First-principles data

interstitial H near SiO2 on the (0001) and (000-1) faces of 4H-SiC, 2.4 Å into the 4H-SiC from interface 2, the C face, (000-1), of 4H-SiC against SiO2, bonded to 1 C + 1 Si at charge +1, bonded to 1 C at charge -1 / TASK (remark: one site in one model; shallow levels aren't counted) / stable charge with the Fermi level at the VBM of 4H-SiC: 0.00 e / stable charge with the Fermi level at the CBM of 4H-SiC: -1 e